{"compound": "ZnSnN2", "space_group": "P-6m2", "system": "on the lattice of ZnGeN2", "method": "PBE+D3(BJ)", "density of states within about 0.2 eV of the Fermi level [states/eV per atom]": 0.225}
{"compound": "WAsBr", "space_group": "P-6m2", "system": "under 1.5 GPa pressure", "method": "DFT-LDA", "density of states within about 0.2 eV of the Fermi level [states/eV per atom]": 0.741}
{"compound": "TaAl2", "space_group": "Cmmm", "method": "DFT (PBEsol)", "density of states within about 0.2 eV of the Fermi level [states/eV per atom]": 0.460}
{"compound": "Fe2Co", "space_group": "Fmmm", "method": "DFT-LDA", "density of states within about 0.2 eV of the Fermi level [states/eV per atom]": 1.110, "mean Fermi velocity [10⁵ m/s]": 3.004, "spin polarisation near the Fermi level [%]": -23.24, "largest spin moment on one atom [μB]": 2.347}
{"compound": "TaS2", "system": "sheet, on the lattice of TaSe2", "method": "DFT (PBE)", "density of states within about 0.2 eV of the Fermi level [states/eV per atom]": 0.628}
{"compound": "Mo2ZrTiN4", "space_group": "Pmm2", "method": "DFT (PBE)", "density of states within about 0.2 eV of the Fermi level [states/eV per atom]": 0.513}
{"compound": "TiTe2", "system": "sheet", "method": "DFT-LDA", "remark": "doubtful", "density of states within about 0.2 eV of the Fermi level [states/eV per atom]": 0.504}
{"compound": "Cu2OS", "space_group": "P-6m2", "system": "under 10 GPa pressure", "method": "DFT (PBEsol)", "density of states within about 0.2 eV of the Fermi level [states/eV per atom]": 0.729, "mean Fermi velocity [10⁵ m/s]": 2.781}
{"compound": "Ge", "system": "sheet", "method": "DFT (PBEsol)", "remark": "doubtful", "density of states within about 0.2 eV of the Fermi level [states/eV per atom]": 0.142}
{"compound": "Ba2BiNbO6", "space_group": "P4/mmm", "method": "SCAN", "density of states within about 0.2 eV of the Fermi level [states/eV per atom]": 0.118}
{"compound": "MnBi2P2I2", "space_group": "R-3m", "method": "DFT (PBE)", "remark": "doubtful", "density of states within about 0.2 eV of the Fermi level [states/eV per atom]": 0.113, "spin polarisation near the Fermi level [%]": -9.69}
{"compound": "Ru2GeSi", "space_group": "Pmn2_1", "system": "+1% (001) biaxial strain, out-of-plane dimension fixed", "method": "DFT-LDA", "density of states within about 0.2 eV of the Fermi level [states/eV per atom]": 0.721}